Simulation summary

At the r2SCAN level, Ti3SiGe4 in P3m1 (remark: doubtful: the gap is so narrow that the bands may be inverted) shows a harmonic average of the effective mass of holes over crystal directions of 2.354 m_e. According to rVV10, F8GePb2Sn in P4mm has a harmonic average of the effective mass of holes over crystal directions of 3.413 m_e. At the PBEsol level, zinc indium selenide in Ama2 shows a harmonic average of the effective mass of holes over crystal directions of 0.247 m_e and a total-energy difference E − E(ordered I-4) of 11.32 meV per atom. According to PBEsol, GeO8Si2Ti in Immm (biaxially strained by +2% in the (100) plane) has a harmonic average of the effective mass of holes over crystal directions of 1.678 m_e, an E_strain of 8.775 meV per atom and an average in-plane stress (σxx + σyy)/2 (tensile > 0) of 7.675 GPa.